Calculated properties

| Compound | Space group | Functional | Result |
|---|---|---|---|
| Ba2PdAs2O8 | C2/m | DFT (r2SCAN) | pressure coefficient of the band gap dE_g/dP 19.7 meV/GPa; theoretical bandgap volume deformation potential αV -1.10 eV; theoretical derivative of the smallest direct gap with respect to ln V -1.10 eV; modulus of hydrostatic compression 55.9 GPa |
| InBiS3 | P2_1/m | r2SCAN+rVV10 shifted to the HSE06 gap | principal refractive index at 589 nm (21° from a) 3.27; refractive index along the b axis at 589 nm 3.44; RI at 589 nm (18° from the c axis) 3.65 |
| Hf9Mo4Ge | P63/mmc | DFT (r2SCAN) | number of electrons in occupied 5d states per Hf atom 2.9; occupied Hf 5d band centre relative to EF -1.75 eV; number of electrons in occupied 4d states per Mo atom 5.3; occupied Mo 4d band centre relative to EF -2.10 eV; number of electrons in occupied 4s states per Ge atom 1.3; occupied Ge 4s band centre relative to EF -9.39 eV |
| Cu2SrCs2H6 | R-3m | DFT (r2SCAN) | shortest Cu–H bond length 1.61 angstrom; shortest Sr–H bond length 2.45 angstrom; shortest Cs–H bond length 3.16 angstrom |